{"compound": "WMoS3Se", "space_group": "Cm", "system": "two-dimensional structure, 3 ML", "method": "PBE0@PBE", "calculated Eg (direct) [eV]": 2.151}
{"compound": "PbCdSeTe(11-20) surface", "space_group": "R3m", "system": "film 6.4 angstroms in thickness", "method": "r2SCAN+rVV10", "calculated Eg (direct) [eV]": 2.140}